[DFT (PBEsol)] Hf3Ta3BC5 (space group Cm), +1.6% biaxial strain in the (001) plane: largest C–ligand distance in the first coordination shell = 2.339 Å, εzz (z normal to the (001) plane) = -0.946 %
[DFT-LDA] NiPS3, 2D sheet, +1.5% in-plane biaxial strain (remark: doubtful; without LO-TO splitting): highest phonon wavenumber at q = 0 (without LO–TO splitting) = 519 1/cm